{"compound": "amorphous InGaZnO4 (cooled at 3 K/ps)", "system": "In atom (with a share of the trapped electrons; neighbours O at 2.14, 2.18 and 2.29 Å; nearest metal In at 2.84 Å; 3.81 Å from the defect) at an O vacancy holding one H (charge -1; as H on metal; the missing O was bonded to 1 In, 1 Ga and 2 Zn; nearest metals Zn at 1.6 Å, Zn at 1.9 Å, Ga at 2.2 Å, In at 2.6 Å and Ga at 3.0 Å)", "method": "HSE06 on r²SCAN geometries", "remark": "such values missed their lab check, which had only other elements; a learned potential made the glass; metals trap two of the electrons, and in HSE06 such forms are almost never as stable as charge +1", "¹¹⁵In nuclear quadrupole coupling constant (C_Q) [MHz]": -340, "electric-field-gradient (EFG) asymmetry η": 0.71}